DFT results

With r²SCAN, we obtain for Na_Ge in germanium-I a d_min(Na–Ge), q = -1 of 2.70 Å, a displacement of Na from the lattice site in charge state -1 of 1.34 Å, a d_min(Na–Ge), q = -3 of 2.71 Å and a displacement of Na from the lattice site in charge state -3 of 1.28 Å.

Calculations on ZrO2 in the antipolar Pbca structure, dual-substituted on the cation sublattice with 9.38% Al and 9.38% V (stress-free, one quasi-random Zr26Al3V3O64 cell) with LDA (remark: not checked against measurements) yield a minimum pseudocubic lattice parameter of 4.934 Å, an intermediate-length cell edge in the pseudocubic setting of 5.006 Å and a largest pseudocubic lattice parameter of 5.155 Å.

With HSE06, we obtain for a vacancy on an O site in a stack of m-HfO2(010) with TiN(001) electrodes on both sides (9.9 Å from the electrode's outer plane at interface 2, in the monoclinic HfO2, at a site bonded to 3 Hf, 9.4×10¹³ per cm²) (remark: one site in one model) a stable charge state for EF at the electrode Fermi level of 0.00 e, an electron transfer to the electrode from the defect (QTAIM/Bader), number of electrons of 0.00 and a shortest Hf-Hf distance across the vacancy of 3.28 Å.

Calculations on one NO molecule in amorphous SiCN:H dielectric whose H atomic fraction is 39% (represented by Si36N22C28H54) (at one cell's bottleneck, in a ring of 13 Si, 10 C and 3 N atoms, centred 1.89 Å from the nearest atom of the undisturbed glass, closest contact N to H 2.14 Å) with transition-state theory on r2SCAN+rVV10 (remark: not checked against measurements; the glass is a bond-switching model; the search can miss sites where the gas takes an electron or reacts; uncertain by an order of magnitude or more; a real film may be far more permeable) yield a decadic logarithm of the gas permeability coefficient in mol·m⁻¹·s⁻¹·Pa⁻¹ for that cell at infinite dilution and 25 °C of -20.4, a decadic logarithm of the gas permeability coefficient in mol·m⁻¹·s⁻¹·Pa⁻¹ for that cell at infinite dilution and 200 °C of -18.5 and a decadic logarithm of the gas permeability coefficient in mol·m⁻¹·s⁻¹·Pa⁻¹ for that cell at infinite dilution and 400 °C of -17.4.